First-principles data

Within r2SCAN meta-GGA, Mg solute at the Σ9(221)[1$\bar{1}$0] STGB in fcc Rh (solute swapped for a Rh atom 2.4 Å from the plane of the boundary, one per 0.87 nm² of boundary area) (remark: this method missed its lab check) is found to have an E$_{seg}$ relative to a substitutional site in bulk Rh (negative if bound) of -0.04 eV.